Simulation summary

DFT (r2SCAN) predicts that the R3m phase of InGaZnO4 with germanium impurities occupying 4% of the gallium lattice sites (4.9×10²⁰ per cm³) (gallium and zinc occupying different crystal layers, neutral dopant superlattice, r2SCAN cell parameters of the undoped host, SOC excluded) (remark: the same calculation in HSE06 missed its lab check) has an EF − EV of 2.497 eV, a shift of the absorption edge to higher energy of 0.755 eV, an electron optical mass of 0.352 m_0 and a plasma energy Ep without background dielectric screening of 1.39 eV.

LAK on r2SCAN geometries gives Zn2SnO4 (P4122) with Cl/(Cl+O) = 1.56% (7.7×10²⁰ cm⁻³) (periodic array of neutral dopants, site beside 3 Zn and 1 Sn, at the undoped r2SCAN lattice, no spin-orbit coupling) (remark: the same calculation in HSE06 missed its lab check) an EF − EV of 3.231 eV, a shift of the absorption edge to higher energy of 0.960 eV, an electron optical mass of 0.403 m_0 and a plasma energy Ep without background dielectric screening of 1.63 eV.

DFT (r2SCAN) gives Si-doped InAlP2 (P-4m2, 1.4×10²¹ cm⁻³, 12.5% of In sites substituted) (ordered alloy, periodic dopants in charge state q = 0, undoped lattice parameters from r2SCAN, w/o SOC) (remark: the same calculation in HSE06 missed its lab check; the Fermi level is uncertain; the sampled k-points may miss some valleys) an EF − EV of 2.200 eV.

LAK on r2SCAN geometries predicts that Zn2SnO4 (P4122) with Al on 6.25% of the Zn sites (1.5×10²¹ cm⁻³) (periodic array of neutral dopants, site beside 6 O, at the undoped r2SCAN lattice, site symmetry 2, no spin-orbit coupling) (remark: the same calculation in HSE06 missed its lab check) has an EF − EV of 3.606 eV, a shift of the absorption edge to higher energy of 1.338 eV, an electron optical mass of 0.476 m_0 and a plasma energy Ep without background dielectric screening of 2.11 eV.

TASK on r2SCAN geometries predicts that anatase TiO2 (I41/amd) with H/(H+O) = 3.12% (1.8×10²¹ cm⁻³) (neutral dopants in a periodic supercell, undoped r2SCAN lattice parameters, without SOC) (remark: the same calculation in HSE06 missed its lab check; the Fermi level is uncertain) has an EF − EV of 3.589 eV.

DFT (r2SCAN) predicts that Hf-doped GaAs (F-43m, 3.4×10²⁰ cm⁻³, 1.56% of Ga sites substituted) (neutral dopants in a periodic supercell, undoped r2SCAN lattice parameters, without SOC) (remark: the same calculation in HSE06 missed its lab check; the sampled k-points may miss some valleys; dopant states pin the Fermi level, so the carrier count is an estimate) has an EF − EV of 1.313 eV and a shift of the absorption edge to higher energy of 0.412 eV.

TASK on r2SCAN geometries predicts that Zn2SnO4 (P4122) with H on 1.56% of the O sites (7.7×10²⁰ cm⁻³) (periodic array of neutral dopants, site beside 3 Zn and 1 Sn, at the undoped r2SCAN lattice, site symmetry 1, no spin-orbit coupling) (remark: the same calculation in HSE06 missed its lab check; the Fermi level is uncertain) has an EF − EV of 3.716 eV and a shift of the absorption edge to higher energy of 0.816 eV.

DFT (r2SCAN) predicts that AlAs (F-43m) with 6.25% of the Al atoms replaced by Si (1.4×10²¹ cm⁻³) (neutral dopants in a periodic supercell, undoped r2SCAN lattice parameters, without SOC) (remark: the same calculation in HSE06 missed its lab check; the Fermi level is uncertain) has an EF − EV of 2.176 eV.

DFT (r2SCAN) predicts that Se-doped AlP (F-43m, 3.8×10²⁰ cm⁻³, 1.56% of P sites substituted) (neutral dopants in a periodic supercell, undoped r2SCAN lattice parameters, without SOC) (remark: the same calculation in HSE06 missed its lab check) has an EF − EV of 2.153 eV, an electron optical mass of 0.385 m_0 and a plasma energy Ep without background dielectric screening of 1.17 eV.

HSE06 on r2SCAN geometries gives BAs (F-43m) with C on 6.25% of the B sites (2.3×10²¹ cm⁻³) (periodic array of neutral dopants, at the undoped r2SCAN lattice, no spin-orbit coupling) (remark: this method missed its lab check; the band is ill-defined at some k-points; the Fermi level is uncertain) an EF − EV of 2.118 eV.

DFT (r2SCAN) predicts that InGaZnO4 (R3m) with Hf on 4% of the Zn sites (4.9×10²⁰ cm⁻³) (crystal with Ga and Zn in separate layers, periodic array of neutral dopants, at the undoped r2SCAN lattice, no spin-orbit coupling) (remark: the same calculation in HSE06 missed its lab check) has an EF − EV of 2.863 eV, a shift of the absorption edge to higher energy of 1.121 eV, an electron optical mass of 0.413 m_0 and a plasma energy Ep without background dielectric screening of 1.81 eV.

LAK on r2SCAN geometries predicts that Si_Ga-substituted α-Ga2O3 (R-3c) at an Si fraction of 1.56% on the Ga site, 6.5×10²⁰ cm⁻³ (neutral dopants in a periodic supercell, undoped r2SCAN lattice parameters, without SOC) (remark: the same calculation in HSE06 missed its lab check) has an EF − EV of 4.664 eV, an electron optical mass of 0.378 m_0 and a plasma energy Ep without background dielectric screening of 1.54 eV.

DFT (r2SCAN) gives Si3Ge (P-4m2) with P on 0.521% of the Si sites (1.9×10²⁰ cm⁻³) (ordered alloy, periodic array of neutral dopants, site beside 4 Si, at the undoped r2SCAN lattice, site symmetry -42m, no spin-orbit coupling) (remark: the same calculation in HSE06 missed its lab check; another form is close in energy, and other methods may prefer it; the sampled k-points may miss some valleys) an EF − EV of 0.772 eV, an electron optical mass of 0.451 m_0 and a plasma energy Ep without background dielectric screening of 0.759 eV.

DFT (r2SCAN) predicts that α-Ga2O3 (R-3c) with a 6.25% Sn fraction on the Ga sublattice (2.6×10²¹ cm⁻³) (neutral dopants in a periodic supercell, undoped r2SCAN lattice parameters, without SOC) (remark: the same calculation in HSE06 missed its lab check) has an EF − EV of 5.088 eV, an electron optical mass of 0.554 m_0 and a plasma energy Ep without background dielectric screening of 2.54 eV.

TASK on r2SCAN geometries predicts that H_O-substituted α-Ga2O3 (R-3c) at an H fraction of 1.04% on the O site, 6.5×10²⁰ cm⁻³ (neutral dopants in a periodic supercell, undoped r2SCAN lattice parameters, without SOC) (remark: the same calculation in HSE06 missed its lab check; the Fermi level is uncertain) has an EF − EV of 5.376 eV.

TASK on r2SCAN geometries gives anatase TiO2 (I41/amd) with Cl on 0.781% of the O sites (4.6×10²⁰ cm⁻³) (periodic array of neutral dopants, at the undoped r2SCAN lattice, site symmetry m, no spin-orbit coupling) (remark: the same calculation in HSE06 missed its lab check; another form is close in energy, and other methods may prefer it) an EF − EV of 3.243 eV, an electron optical mass of 0.841 m_0 and a plasma energy Ep without background dielectric screening of 0.866 eV.

LAK on r2SCAN geometries gives 2H-CdSe (P6₃mc) with Br substituting for 1.39% of the Se, 2.4×10²⁰ cm⁻³ (non-SOC calculation, ordered array of charge-neutral dopants, undoped r2SCAN+rVV10 cell parameters) (remark: the same calculation in HSE06 missed its lab check) an EF − EV of 2.194 eV, a shift of the absorption edge to higher energy of 0.814 eV, an electron optical mass of 0.271 m_0 and a plasma energy Ep without background dielectric screening of 1.12 eV.